[HSE12s] MgSn2HgTe4 in P2/m: calculated bandgap = 0.00 eV
[PBEsol0] ZnGeS₂ in R3m, No. 160, cell parameters taken from ZnGeSe₂: calculated smallest direct gap = 2.717 eV
[HSE06] Ga3NSbAs in Cc: heat of formation = -0.16 eV atom⁻¹
[PET-OMat-S+D3(BJ) (machine-learned potential)] MoSTe in Cm, No. 8: V/N = 21.0 A^3/atom